Simulation summary

crystal, case, theory, remark, result
oxygen vacancy with incorporated nitrogen near the interface between amorphous Al2O3 and the amorphous InGaZnO4 beneath it, "a-InGaZnO4 side of interface 1, d = 6.4 Å", DFT-HSE06, one site in one model; this method missed its lab check, "isotropic part of the 14N hyperfine tensor at the atom with the largest spin, charge state +3 19.4 MHz"
O vacancy with added N near the amorphous SiO2/amorphous InGaZnO4 interface (model 2), "a-InGaZnO4 side of interface 2, d = 0.5 Å", DFT-HSE06, one site in one model; this method missed its lab check, "isotropic part of the 14N hyperfine tensor at the atom with the largest spin, charge state +2 43.5 MHz"
O vacancy with added N near the interface of orthorhombic Hf0.5Zr0.5O2(100) on amorphous SiO2, located 0.3 Å inside the orthorhombic Hf0.5Zr0.5O2 layer from interface 1, DFT-HSE06, one site in one model; this method missed its lab check, "isotropic part of the 14N hyperfine tensor at the atom with the largest spin, charge state +2 28.7 MHz"
oxygen vacancy with incorporated nitrogen near the interface between amorphous HfO2 and the amorphous In3GaZn2O8 beneath it, "a-In3GaZn2O8 side of interface 2, d = 0.5 Å", DFT-HSE06, one site in one model; this method missed its lab check, "isotropic part of the 14N hyperfine tensor at the atom with the largest spin, charge state +2 25.8 MHz"
substitutional N on an O site with added H near the amorphous HfO2/amorphous InGaZn4O7 interface, "a-InGaZn4O7 side of interface 1, d = 0.5 Å", DFT-HSE06, one site in one model; the passivant doesn't stay bonded at the defect; its depth differs with its charge; this method missed its lab check, "isotropic part of the 14N hyperfine tensor at the atom with the largest spin, charge state +3 37.0 MHz"
interstitial H near the interface of nitrided SiO2 on the polar faces of 4H-SiC, "1.9 Å into the amorphous SiO2 from interface 1, the Si face, (0001), of 4H-SiC against nitrided SiO2, bonded to 1 N at charge +1, bonded to 1 Si at charge -1", DFT-HSE06, one site in one model; this method missed its lab check, "isotropic part of the 14N hyperfine tensor at the atom with the largest spin, charge state 0 65.1 MHz"
oxygen vacancy with incorporated nitrogen near the interface between amorphous Al2O3 and the amorphous InGa3Zn2O8 beneath it, "a-Al2O3 side of interface 2, d = 0.4 Å", DFT-HSE06, one site in one model; this method missed its lab check, "isotropic part of the 14N hyperfine tensor at the atom with the largest spin, charge state +3 21.1 MHz"
"O-vacancy defect with NH added, near the a-HfO2/a-In2O3 heterointerface", "a-HfO2 side of interface 1, d = 5.4 Å", DFT-HSE06, one site in one model; this method missed its lab check, "isotropic part of the 14N hyperfine tensor at the atom with the largest spin, charge state +1 27.4 MHz"
an O vacancy with added N near the interface of amorphous Al2O3 on bixbyite In2O3(001), 7.3 Å into the bixbyite In2O3 from interface 1, DFT-HSE06, one site in one model; this method missed its lab check, "isotropic part of the 14N hyperfine tensor at the atom with the largest spin, charge state +2 27.4 MHz"
oxygen vacancy with incorporated nitrogen near the interface between amorphous Al2O3 and the amorphous InGaZn4O7 beneath it, "a-InGaZn4O7 side of interface 2, d = 0.2 Å", DFT-HSE06, one site in one model; this method missed its lab check, "isotropic part of the 14N hyperfine tensor at the atom with the largest spin, charge state +3 20.8 MHz"
near-interface N dangling bond back-bonded to three Ga for SiO2 on polar Al0.25Ga0.75N faces, "N-face Al0.25Ga0.75N(000-1)/SiO2, interface no. 2, 1.1 Å on the Al0.25Ga0.75N side", DFT-HSE06, one site in one model; this method missed its lab check, "isotropic part of the 14N hyperfine tensor at the atom with the largest spin, charge state 0 36.3 MHz"
Si2N• center near the Si3N4/Si(001) interface, "a-Si3N4 side of interface 2, d = 0.1 Å", DFT-HSE06, one site in one model; this method missed its lab check, "isotropic part of the 14N hyperfine tensor at the atom with the largest spin, charge state 0 17.2 MHz"
Si2=N• dangling bond near the Si3N4/polar GaN interfaces, "Si3N4/GaN interface #2 (N-polar, (000-1)), 3.4 Å on the amorphous Si3N4 side", DFT-HSE06, one site in one model; this method missed its lab check, "isotropic part of the 14N hyperfine tensor at the atom with the largest spin, charge state 0 34.7 MHz"
oxygen vacancy with incorporated nitrogen near the interface between amorphous Al2O3 and the amorphous SiO2 beneath it, "a-Al2O3 side of interface 1, d = 1.2 Å", DFT-HSE06, one site in one model; this method missed its lab check, "isotropic part of the 14N hyperfine tensor at the atom with the largest spin, charge state +2 28.5 MHz"
a Ga vacancy near the interface of Al2O3 on GaN(0001), "1.6 Å into the GaN from interface 2, the N face, (000-1), of GaN against Al2O3, at a site bonded to 4 N", DFT-HSE06, one site in one model; the defect moves or rebonds away from this site; this method missed its lab check, "isotropic part of the 14N hyperfine tensor at the atom with the largest spin, charge state +4 29.6 MHz"
"N vacancy near the interface, SiO2 on Si3N4", "site in the amorphous Si3N4 film, 5.8 Å off interface 1, CN = 3 (Si)", DFT-HSE06, one site in one model; the carrier is trapped on other atoms nearby; this method missed its lab check, "isotropic part of the 14N hyperfine tensor at the atom with the largest spin, charge state +2 29.3 MHz"
"V_O complex with 2 N replacing 2 neighboring O, near the a-Al2O3/a-In3GaZn2O8 interface", "a-In3GaZn2O8 side of interface 1, d = 0.4 Å", DFT-HSE06, one site in one model; this method missed its lab check, "isotropic part of the 14N hyperfine tensor at the atom with the largest spin, charge state +4 25.3 MHz"
"O-vacancy defect with NH added, near the a-HfO2/a-InGa3Zn2O8 heterointerface", "a-HfO2 side of interface 1, d = 0.2 Å", DFT-HSE06, one site in one model; this method missed its lab check, "isotropic part of the 14N hyperfine tensor at the atom with the largest spin, charge state +1 28.5 MHz"